{"formula": "gas-phase ligand-exchange reaction WCl5 + SiH2I2 → WCl4I + SiH2ClI", "xc": "ωB97M-V//ωB97X-D3(BJ)", "remark": "not checked against measurements; strong spin-orbit coupling is left out", "reaction enthalpy ΔH_r (298 K) [kJ/mol]": -15.8, "Gibbs free energy of reaction at 100 °C and 1 bar [kJ/mol]": -19.9, "Gibbs free energy of reaction at 200 °C and 1 bar [kJ/mol]": -21.0, "Gibbs free energy of reaction at 300 °C and 1 bar [kJ/mol]": -22.2, "Gibbs free energy of reaction at 400 °C and 1 bar [kJ/mol]": -23.3}
{"formula": "B-Ta2O5", "case": "Mo substitutional on Ta", "xc": "r2SCAN with HSE06 band edges", "remark": "less sure for a partly filled d or f shell; the host's gap is unsure", "charge-state transition level (+1/0) referenced to the VBM [eV]": 3.04, "charge-state transition level (+1/0) under the CBM [eV]": 1.70}
{"formula": "gas-phase dissociative electron attachment e⁻ + GeH3(NHtBu) → GeH2(NHtBu) + H⁻", "xc": "ωB97M-V//ωB97X-D3(BJ)", "remark": "not checked against measurements", "thermochemical threshold E_th(0 K) [eV]": 2.61}
{"formula": "attack of HF(aq) that breaks the Si–N bond of Si(NH2)3-NHSiF3 (a cluster representing silicon nitride)", "case": "plus 3 explicit H2O, etchant conc. 1 M, proceeding associatively", "xc": "ωB97M-V/C-PCM//B3LYP-D4", "remark": "this method missed its lab check; the change with temperature is unreliable; probably overstates the barrier, as another protonated group would leave first; ωB97M-V's Si-N barriers are far below those from measured etch rates", "log10 of the pseudo-first-order Eyring rate constant per bond in s⁻¹ at 80 °C and 1 mol/L etchant": 0.1}
{"formula": "step in which adsorbed CH2CCHCCH and adsorbed O react to give adsorbed CHCCHCCH and adsorbed OH on Mo(110)", "xc": "RPBE//rev-vdW-DF2", "reaction barrier referenced to the separately adsorbed reactants [eV]": 1.41}
{"formula": "an isolated pair of neutral Fe and Ta atoms", "case": "lowest electronic state found, relative to the separate atoms", "xc": "scalar-relativistic CCSD(T)", "remark": "not checked against measurements; lacks spin-orbit coupling, which matters here", "interaction energy at a separation of 1 Å [eV]": 119.9, "interaction energy at a separation of 1.1 Å [eV]": 68.64, "interaction energy at a separation of 1.2 Å [eV]": 38.30, "interaction energy at a separation of 1.3 Å [eV]": 20.22, "interaction energy at a separation of 1.4 Å [eV]": 9.751, "interaction energy at a separation of 1.5 Å [eV]": 3.958}
{"formula": "w-AlN:In with In at 16.7% of cation sites", "case": "(0001) film, biaxial strain ε = +3%, one Al40In8N48 quasirandom cell, no domain walls", "xc": "r2SCAN+rVV10", "remark": "not checked against measurements", "piezoelectric stress coefficient e33 [C m⁻²]": 1.95, "piezoelectric stress coefficient e31 [C m⁻²]": -0.43, "piezoelectric stress coefficient e15 [C m⁻²]": -0.17, "effective piezoelectric stress coefficient e31,f of a clamped film [C m⁻²]": -1.13}
{"formula": "vacuum-separated Hf0.5Zr0.5O2 (-101) slab containing 8 cation layers and constructed from the monoclinic structure (space group P21/c)", "case": "Hf planes alternating with Zr planes, NH3 coverage: 1 per 35 Å² cell on each face", "xc": "one-shot HSE06 on r2SCAN+rVV10 orbitals and geometries", "remark": "not checked against measurements; sensitive to the arrangement of H", "ionization potential change ΔI compared with the bare slab (bulk valence band top to vacuum level, both faces averaged) [eV]": -2.22}
{"formula": "In-Ga-Zn oxide (amorphous, 4:1:1 metal atomic ratio)", "case": "In atom (neighbours O at 2.10, 2.16, 2.18, 2.21 and 2.48 Å; nearest metal Zn at 3.11 Å; 5.29 Å from the defect) at an O vacancy holding one H (charge 0; as H on metal; the missing O was bonded to 2 In, 1 Ga and 1 Zn; nearest metals Zn at 2.0 Å, In at 2.3 Å, In at 2.3 Å, Ga at 2.3 Å and Ga at 3.3 Å)", "xc": "LAK on r2SCAN geometries", "remark": "a learned potential made the glass; it may ionize in a larger cell; this form is never the stable one in HSE06", "s-projected atomic spin population (PAW sphere) [electrons]": 0.034, "on-site p spin magnetisation within the PAW radius [electrons]": 0.025, "local d spin magnetization in the PAW sphere [electrons]": 0.008}
{"formula": "the gas-phase dissociative electron attachment e⁻ + SnHCl2 → SnCl2 + H⁻", "xc": "CCSD(T)//ωB97X-D3(BJ)", "remark": "not checked against measurements", "thermochemical threshold E_th(0 K) [eV]": 0.28}
{"formula": "TiO2 (rutile)", "case": "I-4 phase under (001) epitaxial strain to match SnO2", "xc": "DFT-PBEsol", "remark": "not checked against measurements", "lowest optical phonon frequency at q = 0 (24-atom cell, no non-analytic correction) [1/cm]": 62, "highest Γ-point optical phonon frequency (24-atom cell, without LO-TO splitting) [1/cm]": 763}
{"formula": "gas-phase DEA pathway of Rh(O2CH)3 with Rh(O2CH)2⁻ as the ionic fragment and O2CH as the neutral fragment", "xc": "ωB97M-V//ωB97X-D3(BJ)", "remark": "not checked against measurements", "thermochemical threshold E_th(0 K) [eV]": 0.94}
{"formula": "fluorine substituting for oxygen in amorphous indium gallium oxide with In:Ga = 1:1", "case": "for E_F at the conduction band minimum and ½F2 and ½O2 reservoirs, at the oxygen site formerly bound to indium at 2.05, 2.06 and 2.09 Å", "xc": "HSE06 (relaxed in HSE06)", "remark": "a learned potential made the glass; not checked against measurements; one site in one model", "formation energy of the defect in the +1 charge state [eV]": -0.75}
{"formula": "MoOBr4(a) → MoOBr3(a) + Br(a) on the Si-terminated (110) face of Mo3Si", "xc": "RPBE//rev-vdW-DF2", "remark": "this method puts whole depositions too far uphill", "reaction energy with each species adsorbed separately [eV]": -0.43}
{"formula": "H_i in a-In-Ga-Zn-O (In:Ga:Zn = 3:2:1)", "case": "model 6 (174 atoms/cell), Fermi level at E_C, reservoir ½H2", "xc": "DD-PBE0", "remark": "a learned potential made the glass; not checked against measurements", "formation energy at the most stable site in charge state +1 [eV]": -0.88, "most-stable-site formation energy (charge -1, only hydridic H counted at -1) [eV]": 0.46, "minimum formation energy across sites in the -1 charge state (O–H configuration with two electrons trapped nearby) [eV]": -0.22}
{"formula": "an adatom of Au on free-standing monolayer 1T-SnS2", "xc": "rev-vdW-DF2", "remark": "such values missed their lab check", "charge-state transition level (+2/+1) referenced to the VBM [eV]": -0.90, "charge-state transition level (+2/+1) under the CBM [eV]": 2.38, "CTL (+2/+1) w.r.t. vacuum [eV]": -7.84, "charge-state transition level (+1/0) referenced to the VBM [eV]": 1.00, "charge-state transition level (+1/0) under the CBM [eV]": 0.48, "CTL (+1/0) w.r.t. vacuum [eV]": -5.94}